AlRh2Zn (Pmma) by r2SCAN → colour CIELAB (L*) 76, colour CIELAB (a*) 0.00, colour CIELAB (b*) 1, colour CIELAB (C*) 1
RhSc2Zn (P4/mmm) by r2SCAN → volume 18 Å³/atom
MgSiY (P-62m) by r2SCAN → colour CIELAB (L*) 76, colour CIELAB (a*) -1, colour CIELAB (b*) -2, colour CIELAB (C*) 3
AgCuO4V (I-4) by r²SCAN+U → formation energy -1.4 eV/atom